{"formula": "orthorhombic NiPt6Zn2", "sg": "Fmmm", "xc": "DFT (LDA)", "average DOS within approximately ±0.4 eV of the Fermi level [states/eV per atom]": 0.906}
{"formula": "tetragonal SiTa2", "sg": "I4/mcm", "case": "substitutional germanium impurity at the tantalum site (Ge_Ta), sublattice concentration 1/16", "xc": "HSE12s", "average DOS within approximately ±0.4 eV of the Fermi level [states/eV per atom]": 0.441}
{"formula": "rhombohedral BaGePtSr", "sg": "R3m", "xc": "r²SCAN+SOC", "average DOS within approximately ±0.4 eV of the Fermi level [states/eV per atom]": 0.738}
{"formula": "tetragonal Al2PtV", "sg": "P4/mmm", "xc": "DFT-PBEsol", "remark": "doubtful: the average over energy may be far from the value at the Fermi level itself, and can even change the other way", "average DOS within approximately ±0.4 eV of the Fermi level [states/eV per atom]": 0.750}